Calculated properties

Compound & Symmetry & Functional & Softest optical mode frequency at q = 0 (negative if unstable) [cm⁻¹] \\
\hline
orthorhombic PdAg2F3Br & Amm2, No. 38 & DFT (PBEsol) & -34.61 \\